First-principles data

Zn₄In₃HgAl₄ (space group I4mm) by HSEsol+SOC (remark: doubtful: it includes the strain energy of another functional's geometry) → mixing energy relative to ZnInAl and ZnHgAl in the P4/nmm structure 0.219 meV/atom